PBEsol predicts that Pd7Al [#139] (remark: without LO-TO splitting) has a highest optical phonon frequency at Γ of 253 cm^-1.
MACE-MPA-0 (machine-learned potential) predicts that Ba3Nb2TiO9 [P-3m1] (remark: without LO-TO splitting) has a highest optical phonon frequency at Γ of 553 cm^-1.
rigid-ion Morse (force field) predicts that Ba3Sn2O7 [#65] (remark: without LO-TO splitting) has a highest optical phonon frequency at Γ of 742 cm^-1.
PET-OMat-S (machine-learned potential) predicts that KIn2GaI4 [#10] (remark: without LO-TO splitting) has a highest optical phonon frequency at Γ of 111 cm^-1.
PET-MAD-S 1.6+D3(BJ) (machine-learned potential) gives C6HBr2N3O6 [#5] (remark: without LO-TO splitting) a highest optical phonon frequency at Γ of 3188 cm^-1.
PET-OMAD-S (machine-learned potential) predicts that Cu12Zn3Sn [#123] (remark: without LO-TO splitting) has a highest optical phonon frequency at Γ of 230 cm^-1.
PBEsol predicts that Ta3V4 [#139] (remark: without LO-TO splitting) has a highest optical phonon frequency at Γ of 240 cm^-1.
PET-OMat-S (machine-learned potential) gives ZnBr3 [#5] (remark: without LO-TO splitting) a highest optical phonon frequency at Γ of 213 cm^-1.